[r2SCAN] SrLaSi₄ (space group I-4m2, No. 119), Ta_Sr, 1 in 9: electronic DOS in a window of about ±0.4 eV centered on the Fermi energy = 0.338 states/eV per atom
[HSE06] BaNi₃Zn₂ (space group P6/mmm, No. 191), Ga_Zn, 8.33% Ga: electronic DOS in a window of about ±0.4 eV centered on the Fermi energy = 0.316 states/eV per atom
[PBEsol] BaLa8Ir4 (space group P-1), neutral La interstitial, 26-atom cell, from the pure elements: formation enthalpy = 0.85 eV
[HISS] Sr₂OPo (space group P4/nmm, No. 129), (001) slab, 9.5 Å film (remark: doubtful: it includes the strain energy of another functional's geometry): surface formation energy = 0.25 J/m2
[r2SCAN] Ta₂WAl (space group P4/mmm, No. 123), neutral Ta_W, 32-atom cell: electronic DOS in a window of about ±0.4 eV centered on the Fermi energy = 0.531 states/eV per atom
[PBEsol] Mn2FeCo (space group I4/mmm), (100) surface, 5.2 Å film (remark: doubtful): electronic DOS in a window of about ±0.2 eV centered on the Fermi energy = 1.183 states/eV per atom, spin polarization P close to the Fermi level = -23.12 %, largest atomic spin magnetic moment = 2.721 Bohr magnetons
[HSE06] Ta2Mo2CN (space group P-3m1): electronic DOS in a window of about ±0.4 eV centered on the Fermi energy = 0.430 states/eV per atom
[r2SCAN] Hf₅Ru₄In (space group P4/mmm, No. 123), (110) slab, 9.0 Å film: average nearest-neighbor distance = 2.741 Å, film thickness measured between the outermost atomic centers = 7.053 Å, smallest interatomic separation = 2.594 Å